## reaction RuCl2(CO)3* + Si* → RuCl(CO)3* + SiCl* on Ru/Si-terminated CsCl-type RuSi(110)
harmonic transition-state theory on RPBE//rev-vdW-DF2 results
log10 k<sub>fwd</sub> (s⁻¹ per site, unit coverages) at 200 °C: 8.5
log10 k<sub>fwd</sub> (s⁻¹ per site, unit coverages) at 300 °C: 9.2
log10 k<sub>fwd</sub> (s⁻¹ per site, unit coverages) at 400 °C: 9.7
log₁₀(k_−1/s⁻¹), reverse step, per site with θ = 1 for each reacting adsorbate, T = 300 °C: -1.6

## splitting of HCOOH* into HCO* and OH* on the (110) face of molybdenum with preadsorbed chlorine at 5.3 × 10¹⁴ cm⁻², supercell area of 1.12 nm²
harmonic transition-state theory on optB88-vdW//rev-vdW-DF2 results
remark: the same calculation in rev-vdW-DF2 missed its lab check on clean surfaces' barriers; the layer rearranges into a higher form than its reference, and a lower one may exist
log10 of the forward rate coefficient in s⁻¹ at 200 °C: 10.7
log10 of the forward rate coefficient in s⁻¹ at 300 °C: 11.2
log10 of the forward rate coefficient in s⁻¹ at 400 °C: 11.5
log₁₀(k_−1/s⁻¹), reverse step, per site with θ = 1 for each reacting adsorbate, T = 300 °C: -1.7

## dissociation of adsorbed Mo(NH)(CO)<sub>2</sub> into adsorbed MoN(CO)<sub>2</sub> and H on Mo/N-terminated β-Mo<sub>2</sub>N(001)
harmonic transition-state theory on optB88-vdW//rev-vdW-DF2 results
remark: the same calculation in rev-vdW-DF2 missed its lab check on barriers
log10 of the forward rate coefficient in s⁻¹ at 200 °C: 4.1
log10 of the forward rate coefficient in s⁻¹ at 300 °C: 5.7
log10 of the forward rate coefficient in s⁻¹ at 400 °C: 6.8
log₁₀(k_−1/s⁻¹), reverse step, per site with θ = 1 for each reacting adsorbate, T = 300 °C: 4.9

## fragmentation of Rh(111)-bound BHOC(CF<sub>3</sub>)(CHC(CF<sub>3</sub>)(O)) into BH and hexafluoroacetylacetonate (hfac) adsorbates, hfac: hexafluoroacetylacetonate
harmonic transition-state theory on rev-vdW-DF2 results
remark: this method missed its lab check on barriers
log10 of the forward rate coefficient in s⁻¹ at 200 °C: -0.9
log10 of the forward rate coefficient in s⁻¹ at 300 °C: 1.6
log10 of the forward rate coefficient in s⁻¹ at 400 °C: 3.4
log₁₀(k_−1/s⁻¹), reverse step, per site with θ = 1 for each reacting adsorbate, T = 300 °C: 7.2

## CH<sub>3</sub>CHNHCH<sub>3</sub>(a) → CH<sub>3</sub>CNHCH<sub>3</sub>(a) + H(a) on the Ir(111) facet
harmonic transition-state theory on rev-vdW-DF2 results
remark: this method missed its lab check on barriers
log10 of the forward rate coefficient in s⁻¹ at 200 °C: 9.3
log10 of the forward rate coefficient in s⁻¹ at 300 °C: 10.0
log10 of the forward rate coefficient in s⁻¹ at 400 °C: 10.5
log₁₀(k_−1/s⁻¹), reverse step, per site with θ = 1 for each reacting adsorbate, T = 300 °C: 6.6

## CHCH(O)CHCHC* fragmentation step giving CCHCHCHO* + CH* on an W(110) slab
harmonic transition-state theory on r2SCAN+rVV10//rev-vdW-DF2 results
remark: the same calculation in rev-vdW-DF2 missed its lab check on barriers
log10 of the forward rate coefficient in s⁻¹ at 200 °C: 9.9
log10 of the forward rate coefficient in s⁻¹ at 300 °C: 10.5
log10 of the forward rate coefficient in s⁻¹ at 400 °C: 11.0
log₁₀(k_−1/s⁻¹), reverse step, per site with θ = 1 for each reacting adsorbate, T = 300 °C: -0.7

## *SiH<sub>2</sub>I<sub>2</sub> → *SiH<sub>2</sub>I + *I on t-MoSi<sub>2</sub>(112) (tetragonal phase, Si-terminated)
harmonic transition-state theory on r2SCAN+rVV10//rev-vdW-DF2 results
remark: the same calculation in rev-vdW-DF2 missed its lab check on barriers
log10 of the forward rate coefficient in s⁻¹ at 200 °C: 10.2
log10 of the forward rate coefficient in s⁻¹ at 300 °C: 10.5
log10 of the forward rate coefficient in s⁻¹ at 400 °C: 10.8
log₁₀(k_−1/s⁻¹), reverse step, per site with θ = 1 for each reacting adsorbate, T = 300 °C: -2.4
log10 of the reactive sticking coefficient at 300 °C: -1.0

## the reaction RuCl2(CO)3* + O* → RuCl2(CO)2* + CO2* on Ru(0001)
harmonic transition-state theory on r2SCAN+rVV10//rev-vdW-DF2 results
remark: the same calculation in rev-vdW-DF2 missed its lab check on barriers; the saddle is only one stage's, and another may be higher; DFT didn't follow the whole path; further bonds break past the saddle
log10 k<sub>fwd</sub> (s⁻¹ per site, unit coverages) at 200 °C: -6.0
log10 k<sub>fwd</sub> (s⁻¹ per site, unit coverages) at 300 °C: -2.8
log10 k<sub>fwd</sub> (s⁻¹ per site, unit coverages) at 400 °C: -0.6
log₁₀(k_−1/s⁻¹), reverse step, per site with θ = 1 for each reacting adsorbate, T = 300 °C: 4.5

## the reaction CH3NH* → CH3* + NH* on Al/Ni-terminated NiAl(110)
harmonic transition-state theory on RPBE//rev-vdW-DF2 results
log10 of the forward rate coefficient in s⁻¹ at 200 °C: -4.6
log10 of the forward rate coefficient in s⁻¹ at 300 °C: -1.5
log10 of the forward rate coefficient in s⁻¹ at 400 °C: 0.7
log₁₀(k_−1/s⁻¹), reverse step, per site with θ = 1 for each reacting adsorbate, T = 300 °C: -1.0

## TiNF* dissociation into TiF* and N* on the N/Ti-terminated TiN(100) surface
harmonic transition-state theory on RPBE//rev-vdW-DF2 results
log10 of the forward rate coefficient in s⁻¹ at 200 °C: -21.1
log10 of the forward rate coefficient in s⁻¹ at 300 °C: -15.2
log10 of the forward rate coefficient in s⁻¹ at 400 °C: -11.1
log₁₀(k_−1/s⁻¹), reverse step, per site with θ = 1 for each reacting adsorbate, T = 300 °C: 9.1

## F atom transfer from adsorbed SiFI2 to the Si-terminated Mo3Si(110) surface, leaving SiI2*
harmonic transition-state theory on rev-vdW-DF2 results
remark: this method missed its lab check on barriers
log10 of the forward rate coefficient in s⁻¹ at 200 °C: 1.0
log10 of the forward rate coefficient in s⁻¹ at 300 °C: 3.1
log10 of the forward rate coefficient in s⁻¹ at 400 °C: 4.5
log₁₀(k_−1/s⁻¹), reverse step, per site with θ = 1 for each reacting adsorbate, T = 300 °C: 5.8

## Ti(C<sub>2</sub>H<sub>5</sub>)Br<sub>3</sub>* ⟶ Ti(C<sub>2</sub>H<sub>4</sub>)Br<sub>3</sub>* + H* at the Al-terminated (110) facet of γ-phase TiAl
harmonic transition-state theory on r2SCAN+rVV10//rev-vdW-DF2 results
remark: the same calculation in rev-vdW-DF2 missed its lab check on barriers; the slab's lower magnetic state isn't used; further bonds break past the saddle
log10 of the forward rate coefficient in s⁻¹ at 200 °C: 3.7
log10 of the forward rate coefficient in s⁻¹ at 300 °C: 5.3
log10 of the forward rate coefficient in s⁻¹ at 400 °C: 6.5
log₁₀(k_−1/s⁻¹), reverse step, per site with θ = 1 for each reacting adsorbate, T = 300 °C: 5.2